{"compound": "trigonal BaMg2P2", "space_group": "#164", "method": "AMSET without the carriers' screening of phonons (r2SCAN's bands fitted to HSE06's, with spin-orbit coupling)", "Fröhlich scattering fraction for electrons in the impurity-free crystal at 900 K [%]": 95, "ratio of the maximum n-type power factor along the best axis to the worst-axis power factor at the same carrier concentration (AMSET, 900 K)": 25.8, "maximum n-type power factor along the best axis at 900 K (AMSET) [μW/(cm K²)]": 28.9, "electrical conductivity at an electron concentration of 10¹⁹ cm⁻³ and 900 K (AMSET) [S/cm]": 20, "AMSET-calculated mobility at 900 K for an electron concentration of 10¹⁹ cm⁻³ [cm²/Vs]": 13}
{"compound": "trigonal Y2ScN3", "space_group": "#164", "method": "AMSET without the carriers' screening of phonons (r2SCAN's bands fitted to HSE06's, with spin-orbit coupling)", "Fröhlich scattering fraction for electrons in the impurity-free crystal at 900 K [%]": 98, "ratio of the maximum n-type power factor along the best axis to the worst-axis power factor at the same carrier concentration (AMSET, 900 K)": 1.1, "maximum n-type power factor along the best axis at 900 K (AMSET) [μW/(cm K²)]": 22.3, "electrical conductivity at an electron concentration of 10¹⁹ cm⁻³ and 900 K (AMSET) [S/cm]": 60, "AMSET-calculated mobility at 900 K for an electron concentration of 10¹⁹ cm⁻³ [cm²/Vs]": 38}
{"compound": "Cu2GaAlTe4", "space_group": "I-4", "system": "temperature: 900, bands: hse06, carriers: electrons, doping: 19", "method": "AMSET without the carriers' screening of phonons (r2SCAN's bands fitted to HSE06's, with spin-orbit coupling)", "Fröhlich scattering fraction for electrons in the impurity-free crystal at 900 K [%]": 78, "1/τ_POP (electrons, pure crystal, 900 K) [per ps]": 59.7, "electrical conductivity at an electron concentration of 10¹⁹ cm⁻³ and 900 K (AMSET) [S/cm]": 68, "Seebeck coefficient calculated with AMSET at 900 K and an electron concentration of 10¹⁹ cm⁻³ [uV/K]": -370}
{"compound": "rhombohedral ordered Cd0.8Zn0.2Se", "space_group": "#160", "method": "AMSET without the carriers' screening of phonons (r2SCAN's bands fitted to HSE06's, with spin-orbit coupling)", "Fröhlich scattering fraction for electrons in the impurity-free crystal at 900 K [%]": 96, "ratio of the maximum n-type power factor along the best axis to the worst-axis power factor at the same carrier concentration (AMSET, 900 K)": 1.0, "maximum n-type power factor along the best axis at 900 K (AMSET) [μW/(cm K²)]": 4.5, "electrical conductivity at an electron concentration of 10¹⁹ cm⁻³ and 900 K (AMSET) [S/cm]": 127, "AMSET-calculated mobility at 900 K for an electron concentration of 10¹⁹ cm⁻³ [cm²/Vs]": 79}